First-principles data

Formula  Case  Functional  Remark  Equilibrium charge state with EF = E_VBM of GaN [e]  Favored charge state under n-type-limit conditions, EF = EC of GaN [e]
interstitial hydrogen close to the interface between SiO2 and GaN(1-100)  amorphous SiO2 layer, 0.1 Å away from interface 1, bonded to 1 oxygen when the charge is +1 and to 1 silicon when it is -1  HISS  one site in one model; shallow levels aren't counted; its depth differs with its charge  1  -1
V_N with H added near the fully strained Al0.25Ga0.75N/GaN(0001) interface  1.0 Å into the Al0.25Ga0.75N from interface 1, the Ga face, (0001), of GaN against Al0.25Ga0.75N  TASK  one site in one model; shallow levels aren't counted; the passivant doesn't stay bonded at the defect  2  0.00